When NiCuAl4 [P-3m1] is calculated with rev-vdW-DF2, the near-Fermi-level density of states (DOS, window half-width ≈ 0.2 eV) is 0.356 states/eV per atom.
We ran DFT-r2SCAN on the (100) facet of Ti$_3$GaAl$_2$ [C2/m, #12] (4.2 Å film) and found that its near-Fermi-level density of states (DOS, window half-width ≈ 0.2 eV) is 1.578 states/eV per atom.